* MgAg6Zn2 (space group C2/c, monoclinic): r²SCAN resistivity × MFP, worst axis 12.9 ×10⁻¹⁶ Ω m²
* SrMnCoAs2 (space group I-4m2): r²SCAN resistivity × MFP, worst axis 229 ×10⁻¹⁶ Ω m²
* RhPtZn4 (space group C2/m, monoclinic): r²SCAN resistivity × MFP, worst axis 18.2 ×10⁻¹⁶ Ω m²
* TaPd2Au6 (space group C2/m, monoclinic): r²SCAN resistivity × MFP, worst axis 18.2 ×10⁻¹⁶ Ω m²
* Nb6Mo5Fe (space group Immm, orthorhombic): r²SCAN resistivity × MFP, worst axis 15.7 ×10⁻¹⁶ Ω m²
* Ti4In2CN (space group P-3m1): r²SCAN resistivity × MFP, worst axis 53.4 ×10⁻¹⁶ Ω m²
* La4SnGeO (space group Cmcm): r²SCAN resistivity × MFP, worst axis 42.2 ×10⁻¹⁶ Ω m², spin polarization of the current 9 %
* YPtAl5 (space group P4/mmm, tetragonal): r²SCAN resistivity × MFP, worst axis 27.9 ×10⁻¹⁶ Ω m²
* Ti2Co2Ni (space group Cmcm, orthorhombic): r²SCAN resistivity × MFP, worst axis 53.7 ×10⁻¹⁶ Ω m², spin polarization of the current -9 %
* La2Ir9B6 (space group P6/mmm, hexagonal): r²SCAN resistivity × MFP, worst axis 27.2 ×10⁻¹⁶ Ω m²
* LiTi3N4 (space group Cmmm, orthorhombic): r²SCAN resistivity × MFP, worst axis 16.2 ×10⁻¹⁶ Ω m²
* Ca3EuPt2Si6 (space group P6/mmm, hexagonal): r²SCAN resistivity × MFP, worst axis 42.1 ×10⁻¹⁶ Ω m²